According to r2SCAN+U+rVV10 shifted to the HSE06 gap, Na2TlTiBr6 (P1) has a refractive index at 589 nm in a direction 57° from the a axis of 1.98, an index of refraction at 589 nm for light polarized 18° from the c-axis of 2.00 and a refractive index at 589 nm for light polarized at 26° to b of 2.01. At the r2SCAN+rVV10 shifted to the HSE06 gap level, C16H13IN2O (P-1) shows a refractive index n for 589 nm light polarised almost normal to the a–b plane of 1.75, a refractive index at 589 nm in a direction 38° from the a axis of 1.84 and a refractive index at 589 nm for light polarized at 42° to b of 2.04. According to r2SCAN shifted to the HSE06 gap, Na₂Cu₇O₁₄Se₄Cl₄ (P1̄, triclinic) has an index of refraction at 589 nm for light polarized 41° from the c-axis of 1.92, a refractive index at 589 nm in a direction 43° from the a axis of 1.99 and a refractive index at 589 nm for light polarized at 55° to b of 2.03. At the r2SCAN+rVV10 shifted to the HSE06 gap level, C20H30Br2Th (Fmm2) shows a refractive index for 589 nm light polarised parallel to the a-axis of 1.81, a refractive index along the b axis at 589 nm of 1.73 and an index of refraction along c at a wavelength of 589 nm of 1.78. In experiments on BaP2O6 (amorphous), the refractive index is 1.5899 (at 546.1 nm) and the refractive index is 1.585 (at 589.3 nm, melt-quenched metaphosphate glass, nominal composition). According to r2SCAN shifted to the HSE06 gap, BaP2O6 (P212121) has a refractive index for 589 nm light polarised parallel to the a-axis of 1.62, a refractive index along the b axis at 589 nm of 1.64 and an index of refraction along c at a wavelength of 589 nm of 1.66. At the r2SCAN+rVV10 shifted to the HSE06 gap level, GdDyS2Br2 (Pmm2) shows a refractive index for 589 nm light polarised parallel to the a-axis of 2.24, a refractive index along the b axis at 589 nm of 2.29 and an index of refraction along c at a wavelength of 589 nm of 2.13. At the r2SCAN shifted to the HSE06 gap level, LaGaGe2O7 (P21/c) shows a refractive index at 589 nm in a direction 46° from the a axis of 1.84, an index of refraction at 589 nm for light polarized 18° from the c-axis of 1.85 and a refractive index along the b axis at 589 nm of 1.89. At the r2SCAN shifted to the HSE06 gap level, TiSc₃Ag₃S₈ (R3̄m, rhombohedral) shows an index of refraction at 589 nm for light polarized perpendicular to the c-axis of 3.50 and an index of refraction along c at a wavelength of 589 nm of 3.34. According to r2SCAN+rVV10 shifted to the HSE06 gap, Li2TlAlSe4 (I-4) has an index of refraction at 589 nm for light polarized perpendicular to the c-axis of 2.74 and an index of refraction along c at a wavelength of 589 nm of 2.76. At the r2SCAN shifted to the HSE06 gap level, Fr₂SeF₆ (P3̄m1, trigonal) shows an index of refraction at 589 nm for light polarized perpendicular to the c-axis of 1.70 and an index of refraction along c at a wavelength of 589 nm of 1.69. At the r2SCAN+U+rVV10 shifted to the HSE06 gap level, V₂Tl₃KCl₉ (C2/m, monoclinic) shows an index of refraction at 589 nm for light polarized 32° from the c-axis of 1.91, a refractive index along the b axis at 589 nm of 2.05 and a refractive index at 589 nm in a direction 31° from the a axis of 2.06. At the r2SCAN shifted to the HSE06 gap with spin–orbit coupling level, KNaTeBr6 (P312) shows an index of refraction at 589 nm for light polarized perpendicular to the c-axis of 2.30 and an index of refraction along c at a wavelength of 589 nm of 2.29. At the r2SCAN+rVV10 shifted to the HSE06 gap level, AuBS₂ (C2/c, monoclinic) shows a refractive index along the b axis at 589 nm of 2.31, a refractive index n for 589 nm light polarised almost normal to the a–b plane of 2.70 and a refractive index at 589 nm in a direction 8° from the a axis of 2.75. At the r2SCAN+rVV10 shifted to the HSE06 gap level, IrF₄ (Cmce, orthorhombic) shows a refractive index for 589 nm light polarised parallel to the a-axis of 2.38, a refractive index along the b axis at 589 nm of 1.84 and an index of refraction along c at a wavelength of 589 nm of 1.89. According to r2SCAN+rVV10 shifted to the HSE06 gap, Rb4Pm3HoS8 (R-3m) has an index of refraction at 589 nm for light polarized perpendicular to the c-axis of 2.31 and an index of refraction along c at a wavelength of 589 nm of 2.18. At the r2SCAN shifted to the HSE06 gap level, KGaSe₂O₆ (Pnma, orthorhombic) shows a refractive index for 589 nm light polarised parallel to the a-axis of 1.85, a refractive index along the b axis at 589 nm of 1.88 and an index of refraction along c at a wavelength of 589 nm of 1.78. According to r2SCAN+U shifted to the HSE06 gap, MoMnSr₂O₆ (P1, triclinic) has an index of refraction at 589 nm for light polarized 53° from the c-axis of 1.84, a refractive index at 589 nm for light polarized at 50° to b of 1.90 and a refractive index at 589 nm in a direction 36° from the a axis of 2.47. At the r2SCAN shifted to the HSE06 gap level, PmTiSbO6 (P-31c) shows an index of refraction at 589 nm for light polarized perpendicular to the c-axis of 2.07 and an index of refraction along c at a wavelength of 589 nm of 1.98. At the r2SCAN+U shifted to the HSE06 gap level, CeNaP₂O₇ (Pnma, orthorhombic) shows a refractive index for 589 nm light polarised parallel to the a-axis of 1.61, a refractive index along the b axis at 589 nm of 1.62 and an index of refraction along c at a wavelength of 589 nm of 1.61. According to r2SCAN+U shifted to the HSE06 gap, MnSrO₂Cl (Cmcm, orthorhombic) has a refractive index for 589 nm light polarised parallel to the a-axis of 1.87, a refractive index along the b axis at 589 nm of 1.71 and an index of refraction along c at a wavelength of 589 nm of 1.93. At the r2SCAN+U shifted to the HSE06 gap level, Fe4(PO4)3 (Cc) shows a refractive index at 589 nm in a direction 13° from the a axis of 1.79, an index of refraction at 589 nm for light polarized 38° from the c-axis of 1.82 and a refractive index along the b axis at 589 nm of 1.89. At the r2SCAN shifted to the HSE06 gap level, Ag2CuMgCl6 (P1) shows an index of refraction at 589 nm for light polarized 9° from the c-axis of 2.47, a refractive index at 589 nm in a direction 50° from the a axis of 2.08 and a refractive index at 589 nm for light polarized at 34° to b of 2.74. According to r2SCAN shifted to the HSE06 gap, CuV3O8 (P-1) has a refractive index at 589 nm in a direction 38° from the a axis of 2.37, a refractive index at 589 nm for light polarized at 17° to b of 2.47 and an index of refraction at 589 nm for light polarized 24° from the c-axis of 2.66. At the r2SCAN+U+rVV10 shifted to the HSE06 gap level, NH₄FePO₄·H₂O (Pc, monoclinic) shows a refractive index along the b axis at 589 nm of 1.63, a refractive index at 589 nm in a direction 50° from the a axis of 1.65 and an index of refraction at 589 nm for light polarized 12° from the c-axis of 1.67. At the r2SCAN+rVV10 shifted to the HSE06 gap level, BiTlLi₂Br₆ (R3̄, rhombohedral) shows an index of refraction at 589 nm for light polarized perpendicular to the c-axis of 2.15 and an index of refraction along c at a wavelength of 589 nm of 2.17. According to r2SCAN+rVV10 shifted to the HSE06 gap, BiAgBaTe₃ (P2₁/m, monoclinic) has a refractive index at 589 nm in a direction 25° from the a axis of 4.06, an index of refraction at 589 nm for light polarized 39° from the c-axis of 4.30 and a refractive index along the b axis at 589 nm of 4.61. Measurements on PbCsI3 (phase not stated) find a refractive index of 2.46 (at 435 nm). According to r2SCAN shifted to the HSE06 gap with spin–orbit coupling, δ-PbCsI₃ has a refractive index for 589 nm light polarised parallel to the a-axis of 2.43, a refractive index along the b axis at 589 nm of 2.55 and an index of refraction along c at a wavelength of 589 nm of 2.45. At the r2SCAN shifted to the HSE06 gap with spin–orbit coupling level, BiAgOSe (Pca2₁, orthorhombic) shows a refractive index for 589 nm light polarised parallel to the a-axis of 4.25, a refractive index along the b axis at 589 nm of 4.18 and an index of refraction along c at a wavelength of 589 nm of 4.35. At the r2SCAN+U shifted to the HSE06 gap level, MoSnKF₆ (P3, trigonal) shows an index of refraction at 589 nm for light polarized perpendicular to the c-axis of 1.76 and an index of refraction along c at a wavelength of 589 nm of 1.68. At the r2SCAN+rVV10 shifted to the HSE06 gap level, Bi₂BaF₁₂ (P1̄, triclinic) shows a refractive index at 589 nm for light polarized at 45° to b of 1.63, a refractive index at 589 nm in a direction 19° from the a axis of 1.64 and an index of refraction at 589 nm for light polarized 29° from the c-axis of 1.66. At the r2SCAN+rVV10 shifted to the HSE06 gap level, FrYS4 (P4/nbm) shows an index of refraction at 589 nm for light polarized perpendicular to the c-axis of 2.54 and an index of refraction along c at a wavelength of 589 nm of 2.24. At the r2SCAN+rVV10 shifted to the HSE06 gap level, Cu₃K₂CsP₂ (R3̄m, rhombohedral) shows an index of refraction at 589 nm for light polarized perpendicular to the c-axis of 3.32 and an index of refraction along c at a wavelength of 589 nm of 2.79.